First-principles data

Compound, Space group, System, Method, Calculated band gap [eV], observed
orthorhombic ordered Ga₀.₂₅Al₀.₇₅P₀.₅Sb₀.₅, Amm2, -1% [001] uniaxial strain, r2SCAN+D3(BJ), 0.83, -
tetragonal Sr₃ZnS₄, P4/mmm, -, HSE06, 2.38, -
C7H9NO2Se, P1, +1.2% uniaxial strain along [001], HSEsol, 5.16, -
monoclinic C₈H₂Cl₄O₄, C2/m, -, HSE06+D3(BJ), 4.51, -
monoclinic C₆H₁₈Cl₄P₂Si, P2₁/c, -, PBEsol+D3, 4.14, -
monoclinic antimony oxysulfide, C2/m, -, GW (G0W0 from PBEsol), 1.81, -
trigonal PtSn₂Nb₂S₁₀, P-3m1, P = 4 GPa, r2SCAN+rVV10, 0.00, -
trigonal TaMo₄S₆Se₄, P3m1, -, vdW-DF-cx, 0.00, -
hexagonal NaGaAsH, P6₃mc, -, HSE06, 2.24, -
In5BAs4Sb2, P3m1, -, SG4, 0.00, -
orthorhombic SrCuSi₂, Cmcm, -, HSE06, 0.00, -
monoclinic C₆F₄Cl₂, P2₁/c, -, DD-r2SCANH, 6.91, -
cubic Cd₃GeTe₄, Pm-3m, -, PBEsol, 0.00, -
orthorhombic W₂Si₃C₅, Imm2, +1.5% [010] uniaxial strain, mBEEF, 0.00, -
tetragonal Cu₂ZnCl₄, I-42m, -, HSE06, 3.14, -
tetragonal Rb₄HfS₄, I-42m, -, rMGGAC, 3.40, -
cubic RhNi₇, Fm-3m, -, HSE06, 0.00, -
cubic Cu₂ZnO₄, Fd-3m, -, PBEsol, 0.00, -
orthorhombic carbon dioxide, Pbcn, P = 4 GPa, HSE06+D3, 8.58, -
rhombohedral PtNi₃S₆, R32, -, r2SCAN, 0.00, -
TaCo2, Fd-3m, -1.5% biaxial strain in the (001) plane, HISS, 0.00, -
FeB-type MnB, Pnma, +1.5% biaxial strain in the (010) plane, PBEsol, 0.00, "unstrained MnB (Pnma): band gap 0 eV (a metal, no gap)"
rhombohedral PdNi₅Te₆Se₂, R3m, P = 2 GPa, PBEsol+DMFT, 0.00, -
tetragonal MgMn₄Se₂Te₃, I-4m2, FM state, GW (G0W0 from r2SCAN), 1.61, -